Relaxed structures from a DFT study of interstitial N at the Si core of the basal 90° Shockley partial in SiC (P63mc)

They can include metastable forms and reference structures, such as a clean host or a free molecule. Learned potentials proposed many of the starting structures, and made any amorphous part.

The defect in the dipole's cell (C448NSi448, charge +1), relaxed in r2SCAN:
897
Lattice="19.5527 -20.1928 -1.5565 17.7566 20.1928 1.5522 0 0 12.3107" pbc="T T T"
Si 8.972 -2.386 -0.185
C 8.888 -5.504 -0.064
C 17.578 -17.963 -0.02
Si 19.373 -17.34 -0.013
C 19.456 -15.448 -0.013
Si 15.948 -14.786 -0.015
Si 21.246 -14.824 -0.013
C 15.974 -12.899 -0.014
C 21.285 -12.921 -0.014
Si 14.211 -12.265 -0.014
Si 19.515 -12.286 -0.013
Si 24.854 -12.313 -0.019
C 14.206 -10.395 -0.014
C 19.521 -10.394 -0.011
C 24.865 -10.401 -0.013
Si 12.43 -9.786 -0.016
Si 17.744 -9.762 -0.011
Si 23.084 -9.758 -0.011
Si 28.433 -9.766 -0.015
C 12.411 -7.914 -0.02
C 17.72 -7.871 -0.009
C 23.075 -7.846 -0.006
C 28.441 -7.835 -0.008
Si 8.882 -7.352 -0.037
Si 14.171 -7.279 -0.012
Si 19.489 -7.24 -0.007
Si 24.857 -7.205 -0.005
Si 30.234 -7.213 -0.017
C 14.129 -5.404 -0.008
C 19.436 -5.35 -0.003
C 24.83 -5.29 0.002
C 30.258 -5.292 -0.021
Si 10.643 -4.886 -0.019
Si 5.408 -4.813 -0.022
Si 15.873 -4.747 -0.004
Si 21.199 -4.708 -0.002
Si 32.077 -4.689 -0.013
Si 26.62 -4.636 0.024
C 10.651 -3.055 -0.008
C 5.489 -2.927 -0.02
C 15.772 -2.856 0.005
C 21.085 -2.812 -0.001
C 32.15 -2.775 -0.02
Si 13.986 -2.253 0.006
Si 3.789 -2.239 0.009
Si 19.263 -2.199 0.002
Si 24.663 -2.116 0.033
Si 30.36 -2.113 -0.029
C 13.783 -0.366 0.03
C 19.054 -0.314 0.005
C 36.005 -0.302 -0.009
C 24.299 -0.237 0.005
C 26.577 -2.7 0.078
C 4.053 -0.346 0.069
Si 5.932 0.242 0.122
Si 11.989 0.229 0.072
Si 9.404 0.204 1.202
C 8.07 -3.028 1.362
N 26.632 0.103 1.351
C 8.968 2.095 1.413
C 20.231 -17.98 1.529
C 22.121 -15.467 1.527
C 16.808 -15.43 1.522
Si 23.921 -14.853 1.521
Si 18.589 -14.806 1.524
C 13.329 -12.876 1.523
C 18.625 -12.911 1.525
C 23.954 -12.941 1.521
Si 16.861 -12.276 1.525
Si 22.18 -12.297 1.525
C 11.55 -10.409 1.523
C 16.861 -10.394 1.526
C 22.191 -10.396 1.528
C 27.54 -10.411 1.523
Si 9.773 -9.806 1.52
Si 15.086 -9.771 1.526
Si 20.409 -9.762 1.529
Si 25.76 -9.76 1.527
C 9.764 -7.943 1.509
C 15.063 -7.89 1.525
C 20.391 -7.862 1.532
C 25.76 -7.836 1.533
Si 11.529 -7.322 1.524
Si 16.824 -7.254 1.53
Si 22.166 -7.228 1.533
Si 27.547 -7.196 1.536
C 6.255 -5.457 1.514
C 11.508 -5.463 1.529
C 16.772 -5.369 1.534
C 22.118 -5.332 1.537
C 27.553 -5.272 1.549
Si 8.028 -4.877 1.456
Si 13.24 -4.785 1.531
Si 18.525 -4.726 1.536
Si 23.89 -4.682 1.539
Si 29.383 -4.669 1.533
C 2.886 -2.871 1.54
C 13.166 -2.895 1.544
C 18.411 -2.832 1.541
C 23.776 -2.783 1.545
C 29.447 -2.767 1.533
Si 6.371 -2.359 1.525
Si 11.394 -2.31 1.527
Si 16.607 -2.216 1.546
Si 21.934 -2.177 1.542
Si 33.109 -2.172 1.523
C 1.342 -0.317 1.548
C 21.691 -0.293 1.541
C 33.345 -0.277 1.493
Si 19.888 0.328 1.545
Si 35.158 0.34 1.519
Si 29.892 0.476 1.494
C 3.353 2.193 1.549
C 19.726 2.22 1.546
C 30.083 2.334 1.537
Si 5.183 2.796 1.543
Si 10.752 2.757 1.516
Si 16.153 2.822 1.549
Si 21.467 2.866 1.547
Si 31.873 2.915 1.533
C 5.249 4.696 1.535
C 10.688 4.659 1.532
C 16.068 4.712 1.544
C 21.398 4.748 1.546
C 31.927 4.793 1.535
Si 7.057 5.306 1.508
Si 12.47 5.315 1.541
Si 17.837 5.356 1.545
Si 23.148 5.401 1.549
Si 28.43 5.459 1.541
C 7.078 7.228 1.527
C 12.444 7.226 1.541
C 17.799 7.251 1.544
C 23.121 7.278 1.544
C 28.427 7.321 1.537
Si 10.655 7.851 1.538
Si 16.013 7.87 1.544
Si 21.342 7.886 1.543
Si 26.653 7.917 1.542
C 10.658 9.771 1.542
C 16.007 9.765 1.544
C 21.33 9.763 1.541
C 26.644 9.775 1.535
Si 14.229 10.401 1.544
Si 19.558 10.396 1.543
Si 24.868 10.383 1.538
C 24.866 12.249 1.533
C 14.25 12.31 1.547
C 19.572 12.286 1.543
Si 16.04 12.93 1.546
Si 21.347 12.898 1.541
C 16.093 14.826 1.548
C 21.388 14.78 1.542
Si 17.891 15.45 1.548
Si 16.253 17.995 1.549
Si 27.636 -2.176 1.619
C 11.154 -0.421 1.594
C 16.39 -0.331 1.563
Si 3.152 0.302 1.565
Si 14.568 0.285 1.586
Si 25.004 0.492 1.564
C 14.382 2.178 1.552
C 24.926 2.343 1.559
Si 26.683 2.931 1.599
C 26.678 4.803 1.559
C 18 17.347 1.553
C 6.744 -0.523 1.757
C 27.961 -0.309 1.865
C 8.275 -0.527 2.471
Si 8.806 -2.357 2.905
Si 8.882 -7.339 3.043
C 8.877 -5.48 3.019
Si 10.616 -4.83 3.049
C 30.748 -0.233 2.98
Si 32.536 0.37 3.03
Si 7.942 2.718 2.971
C 7.955 4.641 3.026
C 17.574 -17.963 3.058
Si 19.369 -17.34 3.064
C 19.454 -15.447 3.064
Si 15.956 -14.775 3.063
Si 21.244 -14.823 3.064
C 15.98 -12.893 3.064
C 21.283 -12.921 3.064
Si 14.212 -12.271 3.065
Si 19.513 -12.287 3.065
Si 24.856 -12.315 3.058
C 14.208 -10.4 3.064
C 19.521 -10.395 3.067
C 24.866 -10.402 3.065
Si 12.433 -9.791 3.061
Si 17.743 -9.764 3.066
Si 23.084 -9.76 3.067
Si 28.433 -9.765 3.065
C 12.418 -7.924 3.058
C 17.719 -7.872 3.069
C 23.073 -7.849 3.071
C 28.441 -7.834 3.075
Si 14.173 -7.28 3.063
Si 19.488 -7.242 3.071
Si 24.854 -7.209 3.072
Si 30.234 -7.212 3.076
C 14.132 -5.404 3.065
C 19.433 -5.352 3.075
C 24.823 -5.299 3.077
C 30.259 -5.291 3.085
Si 5.408 -4.819 3.064
Si 15.872 -4.745 3.073
Si 21.197 -4.711 3.077
Si 32.083 -4.696 3.073
Si 26.609 -4.642 3.085
C 5.494 -2.941 3.072
C 10.573 -2.936 3.057
C 15.769 -2.852 3.082
C 21.078 -2.816 3.08
C 32.168 -2.792 3.075
C 26.547 -2.711 3.094
Si 3.784 -2.248 3.079
Si 13.977 -2.246 3.088
Si 19.259 -2.199 3.081
Si 24.653 -2.136 3.071
Si 30.393 -2.117 3.064
C 3.971 -0.351 3.108
C 13.698 -0.365 3.143
C 19.043 -0.315 3.08
C 24.314 -0.259 3.081
C 35.996 -0.301 3.067
Si 5.765 0.24 3.145
Si 0.503 0.322 3.089
Si 17.243 0.312 3.091
Si 22.501 0.354 3.089
C 6.068 2.13 3.066
C 11.662 2.12 3.087
C 17.07 2.205 3.086
C 22.352 2.245 3.09
C 32.706 2.261 3.065
Si 2.489 2.83 3.09
Si 13.452 2.782 3.092
Si 18.823 2.844 3.084
Si 24.071 2.925 3.104
Si 34.489 2.875 3.069
Si 29.289 3.016 3.094
C 13.378 4.681 3.082
C 18.742 4.73 3.083
C 24.034 4.792 3.096
C 29.305 4.858 3.078
Si 9.759 5.277 3.066
Si 15.157 5.335 3.084
Si 20.5 5.374 3.084
Si 25.788 5.431 3.093
Si 31.078 5.447 3.077
C 9.759 7.207 3.076
C 15.123 7.239 3.083
C 20.464 7.261 3.082
C 25.774 7.299 3.081
Si 7.978 7.86 3.07
Si 13.333 7.859 3.082
Si 18.683 7.878 3.082
Si 23.996 7.9 3.081
Si 29.312 7.923 3.077
C 13.332 9.767 3.083
C 18.672 9.765 3.082
C 23.985 9.766 3.077
Si 11.553 10.416 3.082
Si 16.899 10.399 3.082
Si 22.212 10.389 3.08
C 11.568 12.342 3.085
C 16.918 12.298 3.083
C 22.217 12.269 3.079
Si 18.7 12.918 3.083
Si 23.99 12.868 3.072
Si 13.365 12.951 3.084
C 18.752 14.808 3.085
C 13.407 14.856 3.084
Si 20.538 15.427 3.083
Si 15.22 15.468 3.085
C 15.319 17.369 3.085
Si 18.91 17.979 3.092
Si 11.819 0.22 3.189
C 27.555 2.35 3.151
Si 27.92 0.572 3.593
Si 8.338 0.213 4.293
C 8.056 -3.007 4.496
Si 29.998 0.546 4.511
C 8.796 2.081 4.503
C 20.23 -17.978 4.602
Si 22.039 -17.36 4.608
C 22.12 -15.465 4.602
C 16.809 -15.432 4.601
Si 23.921 -14.851 4.596
Si 18.589 -14.807 4.604
C 13.325 -12.885 4.602
C 18.625 -12.911 4.604
C 23.954 -12.94 4.597
Si 16.86 -12.277 4.604
Si 22.18 -12.297 4.602
C 11.551 -10.407 4.599
C 16.861 -10.395 4.605
C 22.191 -10.396 4.606
C 27.539 -10.413 4.6
Si 9.773 -9.806 4.594
Si 15.086 -9.77 4.603
Si 20.409 -9.762 4.606
Si 25.76 -9.759 4.605
C 9.765 -7.945 4.582
C 15.062 -7.888 4.604
C 20.391 -7.861 4.609
C 25.759 -7.835 4.611
Si 11.528 -7.32 4.588
Si 16.823 -7.254 4.607
Si 22.167 -7.228 4.611
Si 27.543 -7.188 4.616
C 6.256 -5.463 4.596
C 11.506 -5.457 4.582
C 16.77 -5.369 4.612
C 22.12 -5.33 4.616
C 27.531 -5.252 4.629
Si 8.02 -4.868 4.555
Si 13.246 -4.796 4.605
Si 18.524 -4.726 4.615
Si 23.896 -4.68 4.619
Si 29.335 -4.613 4.61
C 2.888 -2.866 4.619
C 13.181 -2.916 4.616
C 18.41 -2.833 4.621
C 23.796 -2.779 4.622
C 29.329 -2.63 4.605
Si 11.413 -2.363 4.627
Si 6.375 -2.299 4.608
Si 16.608 -2.216 4.622
Si 21.936 -2.178 4.62
Si 33.123 -2.175 4.603
C 1.356 -0.317 4.636
C 16.404 -0.33 4.629
C 21.662 -0.298 4.611
C 33.341 -0.279 4.584
Si 14.593 0.287 4.644
Si 19.872 0.327 4.619
Si 35.153 0.34 4.604
Si 25.081 0.384 4.631
C 3.368 2.188 4.632
C 14.398 2.181 4.626
C 19.717 2.22 4.624
C 24.958 2.282 4.636
C 30.158 2.398 4.616
Si 10.683 2.684 4.6
Si 5.203 2.781 4.627
Si 16.16 2.825 4.625
Si 21.457 2.867 4.624
Si 31.905 2.947 4.613
C 10.655 4.619 4.611
C 5.256 4.686 4.615
C 16.073 4.714 4.622
C 21.394 4.751 4.623
C 26.667 4.828 4.638
C 31.946 4.815 4.613
Si 7.064 5.292 4.588
Si 12.453 5.295 4.618
Si 17.84 5.357 4.622
Si 23.14 5.415 4.624
Si 28.428 5.454 4.625
C 7.081 7.22 4.605
C 12.436 7.215 4.619
C 17.8 7.251 4.621
C 23.117 7.287 4.62
C 28.428 7.318 4.619
Si 10.653 7.852 4.615
Si 16.014 7.87 4.621
Si 21.34 7.89 4.621
Si 26.652 7.914 4.618
C 10.658 9.771 4.619
C 16.007 9.766 4.621
C 21.328 9.766 4.619
C 26.644 9.773 4.611
Si 14.23 10.404 4.62
Si 19.557 10.396 4.62
Si 24.868 10.384 4.615
C 14.25 12.313 4.622
C 19.571 12.286 4.621
C 24.867 12.254 4.61
Si 16.04 12.93 4.622
Si 21.346 12.897 4.619
C 16.093 14.827 4.623
C 21.387 14.778 4.62
Si 17.891 15.451 4.624
C 17.999 17.35 4.629
Si 16.25 17.995 4.625
Si 27.367 -2.081 4.678
C 6.592 -0.404 4.687
Si 3.179 0.297 4.664
Si 26.669 2.972 4.667
C 11.024 -0.534 4.838
C 26.853 -0.248 4.819
C 9.481 -0.555 5.513
Si 8.973 -2.386 5.97
C 17.585 -17.964 6.135
Si 19.376 -17.34 6.142
C 19.458 -15.448 6.142
Si 15.946 -14.79 6.139
Si 21.247 -14.824 6.142
C 15.973 -12.901 6.141
C 21.285 -12.921 6.142
Si 14.21 -12.268 6.139
Si 19.515 -12.286 6.142
Si 24.854 -12.313 6.136
C 14.206 -10.397 6.14
C 19.521 -10.395 6.144
C 24.865 -10.401 6.143
Si 12.43 -9.785 6.138
Si 17.744 -9.763 6.144
Si 23.084 -9.759 6.145
Si 28.433 -9.767 6.14
C 12.411 -7.913 6.135
C 17.72 -7.871 6.146
C 23.074 -7.848 6.149
C 28.442 -7.837 6.147
Si 8.882 -7.352 6.118
Si 14.171 -7.279 6.143
Si 19.488 -7.241 6.149
Si 30.234 -7.212 6.138
C 8.889 -5.504 6.091
C 14.129 -5.403 6.148
C 30.26 -5.291 6.133
Si 10.643 -4.886 6.136
Si 5.407 -4.813 6.133
Si 32.082 -4.694 6.142
C 10.651 -3.055 6.147
C 5.488 -2.927 6.136
C 32.164 -2.787 6.135
Si 30.381 -2.116 6.124
C 24.221 -0.265 6.137
C 36.002 -0.302 6.14
C 30.677 -0.224 6.079
Si 22.475 0.349 6.15
Si 32.515 0.373 6.12
C 11.689 2.121 6.143
C 32.708 2.259 6.147
Si 7.953 2.721 6.09
C 7.958 4.644 6.126
Si 9.76 5.281 6.145
Si 7.978 7.859 6.147
Si 24.856 -7.206 6.151
C 19.433 -5.351 6.153
C 24.826 -5.293 6.16
Si 15.873 -4.746 6.152
Si 21.197 -4.71 6.155
Si 26.614 -4.631 6.19
C 15.773 -2.856 6.161
C 21.079 -2.814 6.16
Si 13.987 -2.253 6.162
Si 3.788 -2.239 6.164
Si 19.258 -2.198 6.161
Si 24.633 -2.124 6.184
C 13.784 -0.365 6.186
C 4.052 -0.346 6.224
C 19.044 -0.313 6.168
Si 11.989 0.229 6.228
Si 0.497 0.323 6.161
Si 17.233 0.311 6.175
C 6.099 2.139 6.183
C 17.067 2.204 6.168
C 22.344 2.245 6.158
C 27.518 2.35 6.212
Si 13.465 2.794 6.156
Si 18.822 2.842 6.165
Si 24.061 2.936 6.157
Si 34.491 2.872 6.152
Si 29.274 2.954 6.166
C 13.383 4.688 6.157
C 18.741 4.729 6.163
C 24.029 4.802 6.156
C 29.297 4.823 6.161
Si 15.16 5.338 6.159
Si 20.5 5.374 6.163
Si 25.781 5.446 6.169
Si 31.069 5.432 6.153
C 9.759 7.209 6.153
C 15.125 7.24 6.159
C 20.464 7.261 6.16
C 25.771 7.31 6.159
Si 13.335 7.858 6.157
Si 18.683 7.878 6.161
Si 23.994 7.904 6.159
Si 29.313 7.926 6.154
C 13.334 9.765 6.158
C 18.672 9.765 6.16
C 23.984 9.769 6.155
Si 11.556 10.411 6.159
Si 16.898 10.399 6.16
Si 22.211 10.39 6.157
C 11.574 12.33 6.163
C 16.918 12.298 6.161
C 22.216 12.269 6.157
Si 13.369 12.947 6.162
Si 18.699 12.918 6.16
Si 23.99 12.866 6.151
C 13.415 14.849 6.164
C 18.752 14.809 6.162
Si 20.538 15.43 6.161
Si 15.223 15.466 6.163
C 15.329 17.367 6.164
Si 18.911 17.98 6.172
C 26.558 -2.696 6.25
Si 5.931 0.243 6.277
Si 27.156 0.537 6.526
Si 9.404 0.204 7.357
C 8.07 -3.028 7.517
Si 8.028 -4.877 7.612
Si 25.072 0.536 7.58
C 8.967 2.095 7.569
C 20.233 -17.98 7.685
C 22.121 -15.466 7.683
C 16.811 -15.429 7.677
Si 23.922 -14.852 7.676
Si 18.59 -14.805 7.679
C 13.329 -12.875 7.678
C 18.626 -12.91 7.68
C 23.954 -12.941 7.677
Si 16.861 -12.276 7.679
Si 22.18 -12.296 7.681
C 11.55 -10.405 7.677
C 16.861 -10.395 7.681
C 22.191 -10.395 7.683
C 27.54 -10.412 7.679
Si 9.772 -9.805 7.676
Si 15.086 -9.771 7.679
Si 20.409 -9.762 7.684
Si 25.76 -9.76 7.682
C 9.764 -7.942 7.665
C 15.063 -7.89 7.68
C 20.39 -7.862 7.687
C 25.762 -7.836 7.688
Si 11.529 -7.322 7.68
Si 16.824 -7.254 7.685
Si 22.166 -7.229 7.689
Si 27.549 -7.198 7.69
C 6.255 -5.457 7.67
C 11.508 -5.463 7.684
C 16.771 -5.37 7.69
C 22.117 -5.333 7.694
C 27.558 -5.276 7.701
Si 13.24 -4.785 7.686
Si 18.524 -4.726 7.693
Si 23.888 -4.682 7.697
Si 29.385 -4.665 7.686
C 2.886 -2.871 7.695
C 13.166 -2.895 7.699
C 18.41 -2.833 7.7
C 23.771 -2.785 7.707
C 29.457 -2.764 7.685
Si 6.371 -2.359 7.681
Si 11.394 -2.31 7.682
Si 16.607 -2.216 7.704
Si 21.932 -2.178 7.702
Si 33.12 -2.176 7.678
Si 27.663 -2.109 7.75
C 11.154 -0.421 7.749
C 1.339 -0.317 7.702
C 16.39 -0.33 7.723
C 21.687 -0.294 7.705
C 33.366 -0.281 7.652
Si 3.15 0.302 7.72
Si 14.567 0.285 7.744
Si 19.886 0.328 7.708
Si 35.167 0.338 7.675
Si 29.948 0.396 7.657
C 3.353 2.193 7.704
C 14.382 2.178 7.709
C 19.725 2.22 7.704
C 30.094 2.289 7.698
C 24.913 2.389 7.707
Si 5.183 2.795 7.698
Si 10.752 2.757 7.672
Si 16.153 2.822 7.706
Si 21.467 2.866 7.701
Si 31.87 2.9 7.688
Si 26.661 3.003 7.732
C 5.249 4.696 7.69
C 10.688 4.659 7.687
C 16.069 4.713 7.701
C 21.398 4.749 7.703
C 31.926 4.784 7.691
C 26.667 4.852 7.716
Si 7.057 5.306 7.664
Si 12.47 5.315 7.696
Si 17.838 5.356 7.701
Si 23.146 5.406 7.704
Si 28.429 5.468 7.692
C 7.078 7.228 7.682
C 12.445 7.226 7.697
C 17.799 7.251 7.699
C 23.12 7.283 7.7
C 28.428 7.328 7.692
Si 10.655 7.851 7.693
Si 16.013 7.87 7.699
Si 21.341 7.888 7.699
Si 26.652 7.921 7.696
C 10.659 9.77 7.697
C 16.007 9.765 7.699
C 21.329 9.765 7.697
C 26.644 9.778 7.69
Si 14.23 10.401 7.699
Si 19.558 10.396 7.698
Si 24.866 10.384 7.693
C 14.251 12.309 7.701
C 19.571 12.287 7.699
C 24.865 12.25 7.689
Si 16.04 12.929 7.7
Si 21.347 12.899 7.696
C 16.094 14.825 7.702
C 21.388 14.78 7.697
Si 17.891 15.449 7.703
C 18.001 17.347 7.707
Si 16.254 17.994 7.703
C 28.181 -0.249 7.84
C 6.743 -0.523 7.913
C 8.275 -0.527 8.626
Si 8.806 -2.357 9.061
Si 7.942 2.718 9.127
C 17.576 -17.962 9.216
Si 19.371 -17.339 9.221
C 19.455 -15.447 9.219
Si 15.959 -14.773 9.216
Si 21.244 -14.822 9.22
C 15.981 -12.891 9.219
C 21.283 -12.92 9.219
Si 14.214 -12.266 9.218
Si 19.514 -12.286 9.22
Si 24.856 -12.315 9.214
C 14.209 -10.398 9.219
C 19.521 -10.395 9.223
C 24.867 -10.402 9.22
Si 12.433 -9.79 9.217
Si 17.743 -9.764 9.221
Si 23.085 -9.759 9.223
Si 28.434 -9.766 9.22
C 12.418 -7.924 9.214
C 17.719 -7.872 9.224
C 23.076 -7.847 9.227
C 28.443 -7.837 9.229
Si 8.882 -7.339 9.199
Si 14.173 -7.28 9.218
Si 19.488 -7.241 9.226
Si 24.857 -7.206 9.227
Si 30.235 -7.213 9.23
C 8.877 -5.479 9.174
C 14.132 -5.405 9.221
C 19.434 -5.352 9.231
C 24.83 -5.293 9.231
C 30.263 -5.293 9.237
Si 5.408 -4.818 9.219
Si 10.616 -4.83 9.205
Si 15.872 -4.745 9.229
Si 21.198 -4.71 9.234
Si 32.088 -4.7 9.227
Si 26.62 -4.636 9.227
C 5.494 -2.941 9.227
C 10.573 -2.936 9.212
C 15.768 -2.852 9.239
C 21.081 -2.816 9.241
C 32.181 -2.802 9.23
C 26.573 -2.702 9.224
Si 3.783 -2.248 9.234
Si 13.977 -2.247 9.244
Si 19.261 -2.2 9.24
Si 24.681 -2.127 9.212
Si 30.415 -2.119 9.218
C 19.05 -0.315 9.243
C 35.998 -0.301 9.228
C 24.408 -0.239 9.179
C 30.821 -0.249 9.16
Si 0.504 0.322 9.246
Si 17.246 0.312 9.25
Si 22.549 0.361 9.219
Si 32.57 0.365 9.199
C 6.068 2.13 9.222
C 11.662 2.12 9.243
C 17.072 2.205 9.243
C 22.359 2.247 9.244
C 32.72 2.258 9.22
Si 2.49 2.83 9.246
Si 13.452 2.782 9.248
Si 18.825 2.844 9.241
Si 34.495 2.875 9.224
Si 29.29 3.014 9.224
C 7.955 4.641 9.181
C 13.377 4.681 9.238
C 18.743 4.73 9.24
C 29.306 4.86 9.225
Si 9.759 5.277 9.221
Si 15.157 5.335 9.24
Si 20.501 5.374 9.24
Si 31.079 5.447 9.228
Si 25.782 5.455 9.248
C 9.759 7.207 9.231
C 15.123 7.239 9.238
C 20.465 7.262 9.238
C 25.771 7.315 9.239
Si 7.979 7.859 9.225
Si 13.334 7.859 9.238
Si 18.683 7.878 9.238
Si 23.993 7.906 9.239
Si 29.314 7.928 9.23
C 13.333 9.767 9.238
C 18.673 9.765 9.237
C 23.983 9.77 9.233
Si 11.554 10.415 9.237
Si 16.899 10.399 9.238
Si 22.21 10.391 9.235
C 11.569 12.341 9.24
C 16.918 12.298 9.239
C 22.216 12.27 9.234
Si 13.367 12.948 9.239
Si 18.699 12.918 9.238
Si 23.989 12.869 9.227
C 18.752 14.808 9.24
C 13.411 14.85 9.239
Si 20.538 15.427 9.238
Si 15.222 15.466 9.24
C 15.327 17.365 9.241
Si 18.909 17.979 9.247
C 3.97 -0.35 9.263
C 13.697 -0.365 9.299
Si 5.765 0.24 9.3
Si 11.818 0.22 9.344
C 27.538 2.384 9.266
Si 24.071 2.936 9.255
C 24.034 4.803 9.254
Si 27.892 0.572 9.493
Si 8.338 0.213 10.448
Si 29.979 0.562 10.601
C 9.765 -7.944 10.738
Si 11.527 -7.32 10.744
C 11.506 -5.457 10.737
Si 8.019 -4.868 10.711
C 8.056 -3.007 10.651
C 8.795 2.081 10.658
Si 7.064 5.292 10.743
C 20.23 -17.978 10.759
Si 22.039 -17.359 10.764
C 22.12 -15.465 10.757
C 16.808 -15.43 10.756
Si 23.921 -14.851 10.751
Si 18.589 -14.806 10.759
C 13.33 -12.875 10.757
C 18.625 -12.911 10.76
C 23.954 -12.94 10.753
Si 16.861 -12.275 10.759
Si 22.18 -12.296 10.758
C 11.551 -10.407 10.756
C 16.861 -10.394 10.761
C 22.191 -10.395 10.761
C 27.539 -10.413 10.756
Si 9.773 -9.806 10.751
Si 15.086 -9.769 10.758
Si 20.41 -9.76 10.761
Si 25.76 -9.759 10.76
C 15.062 -7.887 10.759
C 20.393 -7.859 10.765
C 25.76 -7.834 10.766
Si 16.823 -7.254 10.763
Si 22.17 -7.224 10.766
Si 27.544 -7.19 10.767
C 6.256 -5.463 10.751
C 16.77 -5.37 10.767
C 22.127 -5.324 10.77
C 27.536 -5.254 10.777
Si 13.246 -4.796 10.76
Si 18.524 -4.726 10.77
Si 23.904 -4.67 10.771
Si 29.34 -4.62 10.761
C 2.889 -2.866 10.775
C 13.18 -2.917 10.771
C 18.409 -2.834 10.776
C 23.818 -2.761 10.774
C 29.337 -2.636 10.753
Si 11.413 -2.363 10.783
Si 6.375 -2.299 10.763
Si 16.608 -2.217 10.778
Si 21.953 -2.176 10.772
Si 33.124 -2.173 10.761
Si 27.398 -2.106 10.806
C 6.592 -0.403 10.842
C 1.357 -0.317 10.794
C 16.404 -0.331 10.785
C 21.713 -0.294 10.759
C 26.91 -0.256 10.813
C 33.35 -0.278 10.759
Si 3.179 0.297 10.821
Si 14.593 0.287 10.799
Si 19.897 0.328 10.772
Si 35.159 0.34 10.769
Si 25.112 0.401 10.77
C 3.368 2.188 10.788
C 14.398 2.181 10.781
C 19.725 2.22 10.779
C 24.976 2.293 10.788
C 30.159 2.408 10.752
Si 10.683 2.684 10.755
Si 5.203 2.781 10.782
Si 16.161 2.825 10.78
Si 21.465 2.866 10.78
Si 26.678 3.001 10.777
Si 31.911 2.95 10.756
C 10.655 4.619 10.766
C 5.257 4.686 10.77
C 16.073 4.714 10.777
C 21.397 4.75 10.779
C 26.672 4.845 10.788
C 31.949 4.819 10.765
Si 12.452 5.295 10.773
Si 17.84 5.357 10.778
Si 23.143 5.415 10.784
Si 28.434 5.467 10.77
C 7.081 7.22 10.76
C 12.436 7.215 10.774
C 17.8 7.252 10.777
C 23.118 7.287 10.779
C 28.429 7.326 10.77
Si 10.653 7.852 10.77
Si 16.014 7.87 10.776
Si 21.34 7.89 10.777
Si 26.652 7.918 10.777
C 10.658 9.771 10.774
C 16.007 9.766 10.776
C 21.328 9.766 10.775
C 26.643 9.775 10.769
Si 14.23 10.403 10.776
Si 19.557 10.396 10.776
Si 24.868 10.386 10.771
C 14.25 12.312 10.778
C 19.57 12.286 10.777
C 24.866 12.255 10.766
Si 16.04 12.93 10.778
Si 21.346 12.897 10.774
C 16.094 14.826 10.78
C 21.387 14.778 10.776
Si 17.891 15.451 10.78
C 18.001 17.35 10.786
Si 16.252 17.995 10.782
C 11.023 -0.534 10.993
C 9.481 -0.555 11.669
C 30.603 -0.204 12.234
Si 7.953 2.722 12.246
Si 0.498 0.323 12.32
Si 17.238 0.311 12.326
Si 22.509 0.357 12.306
Si 32.495 0.384 12.275
Si 27.465 0.602 12.303
C 6.099 2.139 12.338
C 11.689 2.121 12.298
C 17.069 2.204 12.322
C 22.355 2.247 12.316
C 32.699 2.265 12.301
C 27.574 2.398 12.321
Si 13.464 2.794 12.311
Si 18.824 2.841 12.319
Si 24.077 2.926 12.319
Si 34.488 2.874 12.307
Si 29.318 3.013 12.293
C 7.958 4.644 12.281
C 13.382 4.688 12.313
C 18.742 4.729 12.317
C 24.037 4.793 12.316
C 29.31 4.856 12.308
Si 9.76 5.281 12.301
Si 15.16 5.338 12.314
Si 20.5 5.373 12.318
Si 25.789 5.434 12.332
Si 31.081 5.449 12.306
C 9.759 7.209 12.308
C 15.124 7.24 12.314
C 20.464 7.261 12.316
C 25.775 7.301 12.319
Si 7.978 7.859 12.302
Si 13.335 7.858 12.312
Si 18.683 7.878 12.316
Si 23.996 7.901 12.316
Si 29.314 7.927 12.31
C 13.334 9.765 12.314
C 18.672 9.765 12.315
C 23.985 9.767 12.311
Si 11.556 10.411 12.314
Si 16.898 10.399 12.316
Si 22.212 10.389 12.313
C 11.574 12.33 12.318
C 16.918 12.298 12.317
C 22.217 12.268 12.312
Si 13.369 12.947 12.319
Si 18.699 12.918 12.316
Si 23.99 12.866 12.307
C 13.415 14.85 12.322
C 18.752 14.809 12.318
Si 20.538 15.429 12.317
Si 15.224 15.466 12.32
C 15.329 17.366 12.322
Si 18.912 17.98 12.328
